## Yb2Eu2Bi2O [I4/mmm], ε_biax = +4.5% in the (001) plane, all other strains zero
DFT (r2SCAN) results
remark: 4f levels left out
calculated band gap: 0.0 eV

## Cr7Ni [Im-3m]
PET-OMat-S (machine-learned potential) results
longitudinal speed of sound in a polycrystal: 6.760 km/s
transverse speed of sound in a polycrystal: 3.637 km/s
elastic Debye temperature: 535.8 K

## Cr3Ge [Fm-3m], +0.5% biaxial strain in the (111) plane
DFT (r2SCAN) results
volume: 13 Å³ per atom

## C6H10N4O [P-1], at a pressure of 0.5 GPa
r2SCAN+D3(BJ) results
remark: doubtful: two programs disagree under rVV10
hole mass (harmonic mean over directions): 4.878 m_e